orthorhombic Mg₃ZnO₄ (Cmmm, no. 65) by DFT (PBEsol) => ρ 4.450 g/cc, mean NN distance 2.101 angstrom
cubic CsKSiF₆ (F-43m, no. 216), ε_[110] = +1.5%, uniaxial by DFT (PBEsol) => ρ 3.325 g/cc, mean NN distance 2.004 angstrom, shortest F nearest-neighbour distance 1.710 angstrom, longest F–X distance (X = first-shell neighbor) 1.712 angstrom, ⟨ε⊥⟩ -0.513 %
BaAl2ZrO6 (R32) by DFT (PBEsol) => ρ 5.801 g/cc, mean NN distance 1.996 angstrom, unit-cell parameter a 5.349 angstrom, c lattice constant 13.12 angstrom, mean Zr-site bond distance (CN = 3) 2.070 angstrom
NaBrF (I4/mmm) by DFT-LDA => ρ 3.779 g/cc, mean NN distance 2.257 angstrom, unit-cell parameter a 3.415 angstrom, c lattice constant 18.38 angstrom, mean Na-site bond distance (CN = 5) 2.381 angstrom
orthorhombic B₄N₃Sb (Pmm2, no. 25) by PBE+D3(BJ) => ρ 3.220 g/cc, mean NN distance 1.490 angstrom, unit-cell parameter a 2.659 angstrom, b-axis lattice constant 6.537 angstrom, c lattice constant 6.141 angstrom, mean Sb-site bond distance (CN = 3) 2.247 angstrom
NaLaZr2O6 (P4/mmm) by DFT (PBE) => ρ 5.200 g/cc, mean NN distance 2.223 angstrom, unit-cell parameter a 4.102 angstrom, c lattice constant 8.356 angstrom, mean Zr-site bond distance (CN = 6) 2.078 angstrom
tetragonal Sr₂NbTiO₆ (P4/mmm, no. 123) by DFT (PBEsol) => ρ 5.502 g/cc, mean NN distance 2.123 angstrom, unit-cell parameter a 3.962 angstrom, c lattice constant 7.920 angstrom, mean Nb-site bond distance (CN = 6) 1.985 angstrom
hexagonal Ru₆PtNi (P-6m2, no. 187) by DFT (PBEsol) => ρ 13.51 g/cc, mean NN distance 2.619 angstrom, unit-cell parameter a 5.361 angstrom, c lattice constant 4.248 angstrom, mean Ru-site bond distance (CN = 12) 2.656 angstrom